a Ta adatom on Ir(111) was studied in r²SCAN+rVV10 (remark: this method missed its lab check on metal adatoms), where its ΔE_ads from the free atom (negative = exothermic) equals -8.335 eV.

Within r²SCAN+rVV10, a C adatom on Ta(110) (remark: not checked against measurements) is found to have a ΔE_ads from the free atom (negative = exothermic) of -9.145 eV.

Within GGA-PBEsol, a single Ru adatom on the W(110) surface whose outermost layer is one-quarter Co (remark: the same calculation in r2SCAN+rVV10 missed its lab check on metal adatoms; the added element's arrangement is assumed) is found to have a ΔE_ads from the free atom (negative = exothermic) of -7.559 eV.

a single O adatom on Ni(111) was studied in r²SCAN+rVV10 (remark: not checked against measurements), where its ΔE_ads from the free atom (negative = exothermic) equals -5.539 eV.

a single Cu adatom on the Ru(0001) surface whose outermost layer is one-quarter Pd was studied in GGA-PBEsol (remark: the same calculation in r2SCAN+rVV10 missed its lab check on metal adatoms; the added element's arrangement is assumed), where its ΔE_ads from the free atom (negative = exothermic) equals -3.581 eV.

Within GGA-PBEsol, a single Cu self-adatom on Cu(111) under 1.5% biaxial compression (remark: the same calculation in r2SCAN+rVV10 missed its lab check on metal adatoms) is found to have a ΔE_ads from the free atom (negative = exothermic) of -3.092 eV.

Within r²SCAN+rVV10, a Cu adatom on Mo(100) (remark: this method missed its lab check on metal adatoms; the slab's magnetism may be an artefact) is found to have a ΔE_ads from the free atom (negative = exothermic) of -4.122 eV.

an isolated Pt adatom on Pt(111) was studied in r²SCAN+rVV10 (remark: this method missed its lab check on metal adatoms; the program warned about an electronic state), where its ΔE_ads from the free atom (negative = exothermic) equals -4.844 eV.

Within GGA-PBEsol, a single W adatom on Rh(111) (remark: the same calculation in r2SCAN+rVV10 missed its lab check on metal adatoms) is found to have a ΔE_ads from the free atom (negative = exothermic) of -7.266 eV.

Within rev-vdW-DF2, Ge/θ-TaN(0001) (single adatom, clean Ta-terminated surface) (remark: not checked against measurements) is found to have a ΔE_ads from the free atom (negative = exothermic) of -4.977 eV.

Within rev-vdW-DF2, a single Rh adatom on clean RuAl(110) (remark: the same calculation in r2SCAN+rVV10 missed its lab check on metal adatoms) is found to have a ΔE_ads from the free atom (negative = exothermic) of -5.241 eV.

Within rev-vdW-DF2, an isolated Ir atom on Cl–Si(111) with one Cl bonded to every outermost Si atom (remark: the same calculation in r2SCAN+rVV10 missed its lab check on metal adatoms; it lies within the top layers, so is no ordinary adatom) is found to have a ΔE_ads from the free atom (negative = exothermic) of -5.787 eV.

a Pt adatom on Ti(0001) was studied in GGA-PBEsol (remark: the same calculation in r2SCAN+rVV10 missed its lab check on metal adatoms; the program warned about an electronic state), where its ΔE_ads from the free atom (negative = exothermic) equals -7.909 eV.

a single Zn adatom on clean GaN(101̄0) was studied in HSE06+D3(BJ)//r²SCAN+rVV10 (remark: the same calculation in r2SCAN+rVV10 missed its lab check on metal adatoms), where its ΔE_ads from the free atom (negative = exothermic) equals -1.100 eV.

Within RPBE, an isolated Al adatom on Al(110) (remark: the same calculation in r2SCAN+rVV10 missed its lab check on metal adatoms) is found to have a ΔE_ads from the free atom (negative = exothermic) of -3.220 eV.